DFT results

Ta2NbSe12I (P-42_1c) by PBEsol -> directionally averaged hole effective mass (harmonic mean) 1.095 m_0, Voigt–Reuss–Hill shear modulus 8.02 GPa, VRH Young's modulus 21.55 GPa, ω_max(Γ) of the simulation cell 307.7 cm^-1, ν (Hill average) 0.343
CsAgCl3 (I4/mmm), neutral Ag_Cl (5-fold site), 40 atoms per supercell by r²SCAN -> average outward breathing displacement of the defect's nearest neighbours 0.017 Å, greatest distance moved by any host atom 0.553 Å
TaWSe3Te (P-6m2) by rev-vdW-DF2 -> average DOS within approximately ±0.4 eV of the Fermi level 0.465 states/eV per atom
HfPdAu2 (Pmmn), (001)-oriented surface, d_slab = 10.0 Å by HISS -> work function 4.52 eV
Fe13Si2 (C2/m), (100)-oriented surface, d_slab = 11.3 Å by HSEsol -> net magnetic moment μ 2.39 μB/atom
Hf3MoRu2 (P4/mmm), (110)-oriented surface, d_slab = 4.5 Å by r²SCAN -> specific surface energy 2.25 J/m^2
Be17Zr2 (R-3m), neutral V_Be (10-fold site), 38 atoms per supercell by PBEsol -> average DOS within approximately ±0.4 eV of the Fermi level 0.188 states/eV per atom
KCrC4H4O10 (C2/m), neutral O vacancy (site 1 of 3), 40-atom cell by PBEsol+DMFT -> largest local d moment surviving at long times in the paramagnet 2.957 μB, maximum short-time (τ = 0) d-shell moment 3.094 μB